ωB97M-V/C-PCM//B3LYP-D4 predicts that the silicon nitride wet-etch step in which water, aided by NH3, cleaves the Si-N bond of the model cluster Si(OH)3-NHSi(OH)3 in aqueous solution (3 further explicit waters, etchant at 1 mol/L, associative path) (remark: this method missed its lab check; ωB97M-V's Si-N barriers are far below those from measured etch rates) has a Gibbs free energy barrier at 25 °C (largest rise from the reactants or any preceding minimum) of 67.6 kJ/mol and a log10 k (Eyring, per bond, k in s⁻¹, 25 °C, 1 M etchant) of 1.0.
DLPNO-CCSD(T)/CBS//B3LYP-D4 plus ωB97M-V/SMD solvation predicts that Si–Si bond breaking by F⁻ attack on SiF3-SiH2F in water (cluster model for Si) (3 further explicit waters, etchant at 1 mol/L, associative path) (remark: this method missed its lab check; rough, as its top isn't a saddle) has a Gibbs free energy barrier at 25 °C (largest rise from the reactants or any preceding minimum) of 81.8 kJ/mol and a log10 k (Eyring, per bond, k in s⁻¹, 25 °C, 1 M etchant) of -1.5.
DLPNO-CCSD(T)/CBS//B3LYP-D4 plus ωB97M-V/SMD solvation predicts that the rupture of the Si–N linkage upon HF2⁻ attack on Si(OH)3–NH2 (a molecular model of silicon nitride) in aqueous media (1 further explicit water, etchant at 1 mol/L, associative path) (remark: this method missed its lab check; with so few waters the barrier may be far off; ωB97M-V's Si-N barriers are far below those from measured etch rates) has a Gibbs free energy barrier at 25 °C (largest rise from the reactants or any preceding minimum) of 49.8 kJ/mol and a log10 k (Eyring, per bond, k in s⁻¹, 25 °C, 1 M etchant) of 4.1.
r2SCAN-D4/SMD//B3LYP-D4 predicts that aqueous etching of the Si-Si bond of an edge SiH2-Si on a ten-atom silicon cage capped with H (a cluster model of a (100) silicon face) by neutral HF with H3O⁺ (3 further explicit waters, etchant at 1 mol/L, its parts already together, an alternative to the lowest path found, associative path) (remark: this method missed its lab check) has a Gibbs free energy barrier at 25 °C (largest rise from the reactants or any preceding minimum) of 142.6 kJ/mol.